Computed values

r2SCAN with semicore states gives an O atom (bonded to 1 Ga and 2 Zn at 1.81 to 1.91 Å) in low-density a-InGaZnO₄ (ρ = 4.75 g/cm³) (defect-free, quenched sample 1) (remark: such values missed their lab check; a learned potential made the glass) a ¹⁷O QCC (C_Q) of 5.59 MHz.